DFT results

compound	space group	theory	lightness (L*)	a* coordinate in CIELAB color space	colour coordinate b*	colour coordinate C* (CIELAB)
Au₂Zn₇	P-3m1	DFT (r2SCAN)	89	0.00	1	1
C₃Ta₂Ti₂	C2/m	DFT (r2SCAN)	75	-1	3	3
In₃Zr₇	C2/m	DFT (r2SCAN)	79	0.00	4	4
Au₉Sc₃Zn₂	Immm	DFT (r2SCAN)	79	3	8	9
Cu₉In₂Sc	R-3m	DFT (r2SCAN)	85	2	2	3
CuSnO(AsO4)	C2/c	DFT (r2SCAN)	41	-5	1	5
AuIn₂Y₃	P4/mmm	DFT (r2SCAN)	79	0.00	-1	1
FeMoSb	F-43m	DFT (r2SCAN)	78	5	2	6
Cu2HgGeTe3S	Cm	r²SCAN+rVV10	64	1	-2	2
In₂Rh₂Y	P2₁/m	DFT (r2SCAN)	76	1	5	5
shandite-type Ni₃S₂Sn₂	-	DFT (r2SCAN)	75	3	5	6
Al₈Co₃Cu₂	Cmmm	DFT (r2SCAN)	74	3	4	5
AgAu2Zn5	I4/mmm	DFT (r2SCAN)	87	2	1	2
AsLa₆S₂Sb₃	C2/m	r²SCAN+rVV10	63	-1	-3	3
PRhY₂	Amm2	DFT (r2SCAN)	74	1	0.00	1
Al₆Cu₅Pt	Immm	DFT (r2SCAN)	86	1	-1	1